With HSE06, we obtain for In4GaP4As in Imm2 a mean atomic volume of 25.1 A^3/atom.